DFT results

formula  space group  system  method  remark  relaxed work of separation W_sep in the 1×1 surface cell (both surfaces combined) [J m-2]  rigid W_sep (both faces together, unrelaxed) [J m-2]  critical stress σc for rigid cleavage, estimated at the r²SCAN peak-stress opening [GPa]
Al  Fm-3m, cubic  cleavage on the (110) plane, cleaved between atomic layers spaced 1.41 Å apart  RPBE on rescaled r2SCAN geometries  not checked against measurements  1.855  1.893  11.1